{"formula": "wurtzite GaN", "case": "interstitial molybdenum atom (Mo(i)), charge +1, spin 1/2, about C3v symmetry, nucleus: Ga with 4 N at 1.93 to 1.95 Å, 3.78 Å from the atom with the most spin, mean of 3 alike", "xc": "r2SCAN on HSE06 geometries", "remark": "the isotropic part lacks core polarization; in a test radical the isotropic part was over 25% off the all-electron value", "isotropic ⁶⁹Ga hyperfine coupling a [MHz]": 27.3, "axial ⁶⁹Ga hyperfine coupling b (A∥ = a + 2b) [MHz]": 1.89}